Calculated properties

tricarbonyl(1,3-cyclohexadiene)ruthenium adsorbed on hydroxylated α-Al2O3(0001), with 15.3 bridging OH per nm², not dissociated, surface concentration 0.73E14 cm-2 / r2SCAN+rVV10 / deformation energy of the surface 0.04 eV / deformation energy of the adsorbate 0.03 eV / interaction energy of the deformed adsorbate and surface -0.85 eV / nonlocal dispersion term of the adsorption energy -0.47 eV
HF/α-quartz SiO2(0001), geminal silanol density 9.7 nm⁻², not dissociated, surface concentration 0.70E14 cm-2 / r2SCAN+rVV10 / deformation energy of the surface 0.26 eV / deformation energy of the adsorbate 0.08 eV / interaction energy of the deformed adsorbate and surface -0.92 eV / nonlocal dispersion term of the adsorption energy -0.05 eV / zero-point energy change on adsorption 0.08 eV / highest harmonic wavenumber of the adsorbate 3027 cm-1
Mo(NMe2)4 adsorbed on Si(100)-(2×1), with one H on each dimer atom, not dissociated, surface concentration 0.85E14 cm-2 / r2SCAN+rVV10 (remark: the gap nearly closes, so it's sensitive to the cell and method) / deformation energy of the surface 0.01 eV / deformation energy of the adsorbate 0.03 eV / interaction energy of the deformed adsorbate and surface -0.72 eV / nonlocal dispersion term of the adsorption energy -0.56 eV
HF adsorbed on freestanding monolayer h-BN, not dissociated, surface concentration 0.74E14 cm-2 / r2SCAN+rVV10 / deformation energy of the surface 0.02 eV / deformation energy of the adsorbate 0.02 eV / interaction energy of the deformed adsorbate and surface -0.26 eV / nonlocal dispersion term of the adsorption energy -0.05 eV / zero-point energy change on adsorption 0.06 eV / highest harmonic wavenumber of the adsorbate 3727 cm-1